formula & space group & system & method & remark & quadrupole coupling eQVzz/h of ⁴⁷Ti [MHz] \\
\hline
rutile TiO2 & P42/mnm & Ir on Ti's site, charge +1, spin 1, about D2h symmetry, nucleus: Ti with 6 O at 1.88 to 2.05 Å, 3.61 Å from the atom with the most spin, mean of 4 alike & PBEsol on HSE06 geometries & not checked against measurements & -16.7 \\